Computed values

compound & symmetry & method & remark & volume [Å^3/atom] \\
\hline
CoMnCr4Se8 & F-43m & MACE-MPA-0 (machine-learned potential) & not the ground state & 20.9 \\